First-principles data

We ran r2SCAN+rVV10 on the (10-10) surface plane of RuIr2 (space group P63/mmc, #194) and found that its specific surface energy is 3.26 J/m2.

We ran r2SCAN+U on Rb2CuOsO6 (space group I4/mmm, #139) and found that its shear modulus of elasticity is 41 GPa.

When Co4Ni4Cu (space group I4/mmm, #139) is calculated with DFT-r2SCAN, the net spin moment is 1.13 μ_B/atom.

We ran HSE06 with independent particles on LiTl2MoF6 (space group Fm-3m) (wavelength: 193) and found that its optical absorption coefficient at 193 nm (HSE06 bands) is 31.24 per μm, its electronic contribution to the relative permittivity from HSE06 bands at the independent-particle level is 3.20 and its Abbe value based on the HSE06 electronic structure is 36.9.

When LaSiSb (space group Cmcm, #63) (spin-orbit: if heavy) is calculated with the Boltzmann equation for a metal (r2SCAN, scaled by Ziman's formula, with PBEsol's spin-orbit correction), the r2SCAN Ziman electron-phonon resistivity at 77 K, SOC-corrected where applicable is 3.54 μΩ-cm.

When TaNb2VIr4Ge4 (space group I-42m, #121) is calculated with DFT-r2SCAN, the ΔHf is -0.67 eV per atom.

We ran r2SCAN+U on BaMn2O3 (space group Immm, #71) and found that its shear modulus of elasticity is 51 GPa and its E-modulus is 133 GPa.

We ran DFT-HSE06 on HgGe4Si3O12 (space group P63) and found that its ΔHf is -2.02 eV per atom.

We ran DFT-r2SCAN on HfZrCu2 (space group P1, #1) and found that its compression modulus is 132 GPa.

We ran anisotropic Eliashberg theory in r2SCAN on Sc3O2N (space group P-3m1, #164) and found that its superconducting transition temperature from anisotropic Eliashberg theory with the r2SCAN functional is 6.1 K.

We ran DFT-r2SCAN on Mg7SiN6 (space group Ibam, #72) and found that its compression modulus is 130 GPa.

We ran DFT-HSE06 on Be2GeSiN4 (space group Pc, #7) and found that its V/N is 8.7 A^3/atom.